First-principles data

According to HISS, an O vacancy near the interface of amorphous SiO2 on β-Ga2O3(-201) (0.4 Å into the amorphous SiO2 from interface 2, at a site bonded to 2 Ga + 1 Si) (remark: one site in one model; the same calculation in HSE06 missed its lab check) has a (+2/+1) charge-state transition level above the valence-band edge of β-Ga<sub>2</sub>O<sub>3</sub> of 4.20 eV and a (+1/0) charge-state transition level above the valence-band edge of β-Ga<sub>2</sub>O<sub>3</sub> of 4.49 eV.